Simulation summary

With HSE03, we obtain for UBi (Pm-3m) a computed energy gap of 0.00 eV.

Calculations on FeBr₃ (iron tribromide) (R3̄) (pressure: 2 GPa) with r²SCAN+rVV10 yield a volume change of -8.021 %.

Calculations on Au2 Ga4 Sc3 (C2/m) with DFT-HSE06 yield an enthalpy of formation of -0.75 eV atom⁻¹.

With PET-OMat-S (machine-learned potential), we obtain for Fe1 Ni9 Ti2 (P4/mmm) a bulk modulus B of 189 GPa.

Calculations on Fe1 Ga1 Y1 (P4/nmm) (biaxially strained by -1% in the (110) plane) with rMS-RPBEl yield an atomic volume of 18.8 Å^3/atom.

Calculations on ordered Cd₀.₂₅Zn₀.₇₅Se₀.₇₅Te₀.₂₅ (Imm2) with Stillinger-Weber (force field) yield a transverse acoustic velocity v_T in polycrystalline form of 2.354 km/s and a Debye temperature (elastic) of 266.3 K.

Calculations on Ir2 Pd1 Zr1 (P4/mmm) with DFT-PBEsol yield an atomic volume of 15.3 Å^3/atom.

Calculations on WGe₂ (tungsten digermanide) (P6₂22) with DFT-HSE06 yield an atomic volume of 14.9 Å^3/atom.

With DFT-r2SCAN, we obtain for Co1 Cu4 In1 (Pm) (remark: doubtful: it includes the strain energy of another functional's geometry) an enthalpy of formation of 0.16 eV atom⁻¹.

Calculations on Li5PSe (P4/mmm) with DFT-HSE06 (remark: doubtful) yield a directional harmonic mean hole mass ⟨1/m_h*⟩⁻¹ of 0.442 m₀.

Calculations on Ge1 In1 Zr2 (P4/mmm) with PET-OMat-S (machine-learned potential) yield an enthalpy of formation of -0.44 eV atom⁻¹.

With DFT-PBEsol, we obtain for Ir5Ni (Cmmm) a ρ_calc of 20.77 g cm⁻³, a mean nearest-neighbor separation of 2.651 Å, a lattice parameter a of 3.796 Å, a b of 11.38 Å, a unit-cell parameter c of 3.773 Å and a mean bond length between the Ir site and its 12 nearest neighbours of 2.679 Å.

With DFT-r2SCAN, we obtain for As2 Cu1 Na2 Ni1 (P6̄m2) an enthalpy of formation of -0.28 eV atom⁻¹.

Calculations on Hf1 O8 Sn3 (Cmmm) (biaxially strained by -2.25% in the (100) plane) with DFT-PBEsol yield a lattice parameter a of 6.827 Å, a b of 6.627 Å, a unit-cell parameter c of 6.283 Å, a ρ_calc of 7.741 g cm⁻³, a mean nearest-neighbor separation of 2.036 Å and a shortest bond length from Hf to its first coordination sphere of 2.026 Å.

Calculations on Br2 Cl4 S1 Tl2 (I4/mmm) with DFT-HSE06 yield a ρ_calc of 4.768 g cm⁻³, a mean nearest-neighbor separation of 2.621 Å, a lattice parameter a of 7.132 Å, a unit-cell parameter c of 10.17 Å and a mean bond length between the S site and its 6 nearest neighbours of 2.359 Å.

Calculations on In₂O₃ (diindium trioxide) (C2/m) (pressure: 5 GPa) with DFT-HSE06 yield a computed minimum direct energy gap of 2.356 eV. As measured, In2O3 (Ia-3) at ambient pressure has a band gap of 2.61 eV.